First-principles data

We ran r2SCAN+rVV10 on the reaction Hf(NMe2)4 → C8H23HfN4* + H* (by C-H scission; Hf(NMe2)4 = tetrakis(dimethylamido)hafnium) at a full inhibitor layer of (dimethylamino)trimethylsilane (bound by SiMe3(NMe2) + H* → SiC3H9* + C2H7N; 2.5 per nm²) on amorphous RuO2 film on Ru(0001) bearing 3.8 OH/nm² (model of the native oxide on Ru) (simulation cell cross-section 1.57 nm²) (remark: one patch of a glass that a learned potential made) and found that its d(H–O) of the reacting pair at the TS is 1.17 Å, its d(C–H) of the reacting pair at the TS is 1.41 Å and its d(C–Ru) of the reacting pair at the TS is 3.53 Å.
We ran r2SCAN+rVV10 on the reaction O-H* + MoO2Cl2 → O-MoOCl2(OH)* at a full inhibitor layer of butylphosphonic acid (bound by BuPO3H2 + OH* → PC4H10O3* + H2O; 4.7 per nm²), less one molecule per cell, on a-Ta2O5 slab with 4.7 surface OH per nm² (simulation cell cross-section 1.27 nm²) (remark: a surface atom is drawn up, over an unknown barrier; an unconfirmed saddle; one patch of a glass that a learned potential made; the reference layer relaxed to a lower form; the slab has a lower form) and found that its transition-state H-O distance of the reacting pairs, shorter of the two is 1.14 Å, its longer of the two reacting H-O distances at the TS is 1.32 Å and its d(Mo–O) of the reacting pair at the TS is 2.07 Å.
We ran r2SCAN+rVV10 on the reaction C-H* + RuO4 → C-(RuO4·H)* at a full inhibitor layer of HCOOH (bound by HCOOH + OH* → CHO2* + H2O; 1.4 per nm²) on methylated a-SiO2 (SiOCH model) with 2.8 Si-CH3 and 1.4 OH per nm² (simulation cell cross-section 1.45 nm²) (remark: one patch of a glass that a learned potential made; the slab may have a lower form) and found that its d(H–O) of the reacting pair at the TS is 1.11 Å, its d(O–C) of the reacting pair at the TS is 2.24 Å and its d(C–H) of the reacting pair at the TS is 1.51 Å.
When the reaction [C6H5N]H* + Hf(OiPr)4 → [C6H5N]Hf(OiPr)3* + iPrOH (Hf(OiPr)4 = tetraisopropoxohafnium) at a full inhibitor layer of aniline (bound by aniline → C6H6N* + ½ H2; 2.0 per nm²) on W (110), bare (simulation cell cross-section 1.48 nm²) is calculated with r2SCAN+rVV10, the d(H–O) of the reacting pair at the TS is 1.18 Å, the d(Hf–N) of the reacting pair at the TS is 2.18 Å, the d(N–H) of the reacting pair at the TS is 1.33 Å and the d(Hf–O) of the reacting pair at the TS is 2.27 Å.